DFT results

Calculations on GaB2NAs2 (P3m1) (pressurized to 3 GPa) with DFT-r2SCAN yield a volume of 12.9 Å³ per atom.